Crystal & Space group & Method & d_min(Sr–first shell) [Å] & Longest Sr bond length in the first coordination shell [Å] \\
\hline
Sr2GeO2Te2 & C2/m & HSE & 2.499 & 2.573 \\